DFT results

DFT-LDA gives interstitial H in NdScTe3 (space group Cmcm) (remark: 4f moments left out) a binding energy of one added H atom of -0.70 eV, a volume that one added H atom takes up of 2.6 Å³ and a change of the cell's net moment with one H atom added of 0.00 μB.
r2SCAN meta-GGA gives the H interstitial (H_i) in Sc3IrGa3Si2 (space group P-62m) a binding energy of one added H atom of -0.68 eV, a volume that one added H atom takes up of 2.2 Å³ and a change of the cell's net moment with one H atom added of 0.00 μB.
r2SCAN meta-GGA predicts that the H interstitial (H_i) in ZrTa4B10 (space group R-3m) has a binding energy of one added H atom of -0.80 eV, a volume that one added H atom takes up of 1.3 Å³ and a change of the cell's net moment with one H atom added of 0.00 μB.
r2SCAN meta-GGA predicts that interstitial H in LiAl3B2O8 (space group P21/c) has a binding energy of one added H atom of -3.50 eV, a volume that one added H atom takes up of 3.7 Å³ and a change of the cell's net moment with one H atom added of 1 μB.
r2SCAN meta-GGA predicts that the H interstitial (H_i) in DyMo2Ga4 (space group I4/mmm) (remark: 4f moments left out) has a binding energy of one added H atom of -0.48 eV, a volume that one added H atom takes up of 3.0 Å³ and a change of the cell's net moment with one H atom added of 0.00 μB.
r2SCAN meta-GGA gives the H interstitial (H_i) in TmPtIn (space group P-62m) (remark: 4f moments left out) a binding energy of one added H atom of 0.26 eV, a volume that one added H atom takes up of 3.9 Å³ and a change of the cell's net moment with one H atom added of 0.00 μB.
r2SCAN meta-GGA predicts that the H interstitial (H_i) in Os4B5 (space group P6_3/mmc) has a binding energy of one added H atom of -1.48 eV, a volume that one added H atom takes up of 3.2 Å³ and a change of the cell's net moment with one H atom added of 0.00 μB.
DFT (PBE) predicts that the H interstitial (H_i) in CuAl4Sb3Te2 (space group C2) has a binding energy of one added H atom of -0.85 eV, a volume that one added H atom takes up of -2.2 Å³ and a change of the cell's net moment with one H atom added of 0.00 μB.
r2SCAN meta-GGA predicts that the H interstitial (H_i) in NdRuSi3 (space group I4mm) (remark: 4f moments left out) has a binding energy of one added H atom of -0.36 eV, a volume that one added H atom takes up of 3.0 Å³ and a change of the cell's net moment with one H atom added of 0.00 μB.
r2SCAN meta-GGA predicts that the H interstitial (H_i) in D023 HfAl3 has a binding energy of one added H atom of -0.44 eV, a volume that one added H atom takes up of 1.9 Å³ and a change of the cell's net moment with one H atom added of 0.00 μB.
r2SCAN meta-GGA predicts that the H interstitial (H_i) in Pd5B2 (space group C2/c) has a binding energy of one added H atom of -0.30 eV, a volume that one added H atom takes up of 2.4 Å³ and a change of the cell's net moment with one H atom added of 0.00 μB.
r2SCAN meta-GGA gives interstitial H in TaWSi4 (space group P6222) a binding energy of one added H atom of -1.31 eV, a volume that one added H atom takes up of 2.3 Å³ and a change of the cell's net moment with one H atom added of 0.00 μB.
DFT (PBEsol) predicts that the H interstitial (H_i) in LiRh2Ge (space group Fm-3m) has a binding energy of one added H atom of -0.48 eV, a volume that one added H atom takes up of 3.8 Å³ and a change of the cell's net moment with one H atom added of 0.00 μB.
r2SCAN meta-GGA gives the H interstitial (H_i) in GdRhAl4Si2 (space group P4/mmm) a binding energy of one added H atom of -0.62 eV, a volume that one added H atom takes up of 3.0 Å³ and a change of the cell's net moment with one H atom added of 0.07 μB.
r2SCAN meta-GGA gives interstitial H in SmNi2Si2 (space group I4/mmm) (remark: 4f moments left out) a binding energy of one added H atom of -0.22 eV, a volume that one added H atom takes up of 2.3 Å³ and a change of the cell's net moment with one H atom added of 0.00 μB.
r2SCAN meta-GGA gives the H interstitial (H_i) in Rh2BeSi (space group Fm-3m) a binding energy of one added H atom of -1.89 eV, a volume that one added H atom takes up of 4.4 Å³ and a change of the cell's net moment with one H atom added of 0.00 μB.
DFT-LDA gives the H interstitial (H_i) in V3Cu11Sb2 (space group P4mm) a binding energy of one added H atom of 0.80 eV, a volume that one added H atom takes up of 1.4 Å³ and a change of the cell's net moment with one H atom added of 0.00 μB.
r2SCAN meta-GGA gives the H interstitial (H_i) in LaScCu4 (space group P6/mmm) a binding energy of one added H atom of 0.36 eV, a volume that one added H atom takes up of 3.0 Å³ and a change of the cell's net moment with one H atom added of 0.00 μB.
r2SCAN meta-GGA gives the H interstitial (H_i) in ScV2Al20 (space group Fd-3m) a binding energy of one added H atom of -0.67 eV, a volume that one added H atom takes up of 3.7 Å³ and a change of the cell's net moment with one H atom added of 0.00 μB.
r2SCAN meta-GGA gives interstitial H in DyNiB4 (space group Pbam) (remark: 4f moments left out) a binding energy of one added H atom of -0.96 eV, a volume that one added H atom takes up of 2.4 Å³ and a change of the cell's net moment with one H atom added of 0.00 μB.
r2SCAN meta-GGA gives the H interstitial (H_i) in Sc3Pd (space group Pnma) a binding energy of one added H atom of 0.81 eV, a volume that one added H atom takes up of 7.1 Å³ and a change of the cell's net moment with one H atom added of 1.89 μB.
r2SCAN meta-GGA gives the H interstitial (H_i) in SmRh2Ge2 (space group I4/mmm) (remark: 4f moments left out) a binding energy of one added H atom of -0.48 eV, a volume that one added H atom takes up of 2.5 Å³ and a change of the cell's net moment with one H atom added of 0.00 μB.
r2SCAN meta-GGA predicts that the H interstitial (H_i) in Sc2NiGa8 (space group P4/mmm) has a binding energy of one added H atom of -0.83 eV, a volume that one added H atom takes up of 5.6 Å³ and a change of the cell's net moment with one H atom added of 0.00 μB.
r2SCAN meta-GGA gives the H interstitial (H_i) in CrB-type NiB a binding energy of one added H atom of -1.53 eV, a volume that one added H atom takes up of 3.3 Å³ and a change of the cell's net moment with one H atom added of 0.00 μB.
DFT-LDA gives the H interstitial (H_i) in ReAlSi (space group Cmcm) a binding energy of one added H atom of -1.30 eV, a volume that one added H atom takes up of 3.3 Å³ and a change of the cell's net moment with one H atom added of 0.00 μB.
r2SCAN meta-GGA predicts that the H interstitial (H_i) in HfMo2Ga4 (space group I4/mmm) has a binding energy of one added H atom of -0.77 eV, a volume that one added H atom takes up of 3.3 Å³ and a change of the cell's net moment with one H atom added of 0.00 μB.
r2SCAN meta-GGA gives the H interstitial (H_i) in La2Pt (space group Pnma) a binding energy of one added H atom of 0.89 eV, a volume that one added H atom takes up of -7.8 Å³ and a change of the cell's net moment with one H atom added of -2.41 μB.
r2SCAN meta-GGA gives the H interstitial (H_i) in Li3Ir4Ga8 (space group Pm-3m) a binding energy of one added H atom of -0.46 eV, a volume that one added H atom takes up of 7.4 Å³ and a change of the cell's net moment with one H atom added of 0.00 μB.
r2SCAN meta-GGA gives interstitial H in Li2NiSi3 (space group P63/mmc) a binding energy of one added H atom of -0.97 eV, a volume that one added H atom takes up of 5.8 Å³ and a change of the cell's net moment with one H atom added of 0.00 μB.
r2SCAN meta-GGA predicts that the H interstitial (H_i) in Pr3Lu2Pt3 (space group P6_3/mcm) (remark: 4f moments left out) has a binding energy of one added H atom of 1.00 eV, a volume that one added H atom takes up of -1.6 Å³ and a change of the cell's net moment with one H atom added of 0.00 μB.
r2SCAN meta-GGA predicts that interstitial H in LuPd3 (space group Pm-3m) has a binding energy of one added H atom of 0.40 eV, a volume that one added H atom takes up of 1.8 Å³ and a change of the cell's net moment with one H atom added of 0.00 μB.
r2SCAN meta-GGA predicts that interstitial H in ErMn2Ge2 (space group I4/mmm) (remark: 4f moments left out) has a binding energy of one added H atom of -0.39 eV, a volume that one added H atom takes up of 3.5 Å³ and a change of the cell's net moment with one H atom added of 0.00 μB.